First-principles data

Task: estimate the r²SCAN result for RhIn6 [P4/mmm, #123].
Answer: volume per atom 24.0 A^3/atom